In₂GaAlSe₆ in Cm, #8 by PBEsol → density 4.811 g/cm³, mean distance to the nearest neighbour 2.486 Å, lattice constant a 14.35 Å, lattice constant b 3.809 Å, lattice constant c 11.82 Å, β of the conventional cell 121.3 °